We ran DFT-HSE06 on CaSc2O4 (calcium scandium oxide) (Pnma) and found that its net magnetic moment μ is 0.00 μB per atom.

When Na3AlF6 (sodium aluminum hexafluoride) (P-31c) is calculated with PBEsol, Reuss's bound at 300 K, the BR (300 K, PBEsol) is 36.4 GPa.